Computed values

| compound | space group | functional | magnetic moment per atom [μB/atom] |
|---|---|---|---|
| InFeMg<sub>3</sub>N<sub>4</sub> | No. 111 | r²SCAN | 0.00 |